Computed values

tetragonal CrPt$_2$Ni (P4/mmm) by DFT-PBEsol -> DOS near E$_F$ (about ±0.4 eV) 1.156 states/eV per atom, spin polarisation near the Fermi level 62.78 %, highest spin moment of any atom 2.521 μ_B
tetragonal Nb$_8$In (I4/mmm) by HSEsol -> calculated energy band gap 0.0 eV
zirconium disulfide, nitrogen atom occupying a sulfur lattice site in a sheet, 1/24 substitution by DFT-HSE06 -> calculated widest band gap in the vicinity of the Fermi level 1.987 eV, calculated energy of the lowest unoccupied state relative to the highest occupied state 0.000 eV
monoclinic In$_3$TiSn$_2$O$_6$ (C2/m) by DFT (LDA) (remark: doubtful: it includes the strain energy of another functional's geometry) -> mixing energy relative to InSnO$_2$ and InTiO$_2$ in the R-3m structure -38.27 meV atom⁻¹
CeCoGe (P4/nmm) by DFT-r2SCAN -> net magnetization 0.4 μB per atom
Na2TaBiO6 (R3) by DFT-HSE06 -> calculated widest band gap in the vicinity of the Fermi level 2.935 eV, calculated energy of the lowest unoccupied state relative to the highest occupied state 2.935 eV
CsBr2 (I4/mmm) by DFT-r2SCAN -> cell volume per atom 45 A^3/atom
delafossite copper indium oxide, silicon atom occupying an oxygen lattice site, 1/26 substitution by PBE0 -> calculated widest band gap in the vicinity of the Fermi level 2.175 eV, calculated energy of the lowest unoccupied state relative to the highest occupied state 2.175 eV, total spin moment per cell 2 μ_B, highest spin moment of any atom 0.381 μ_B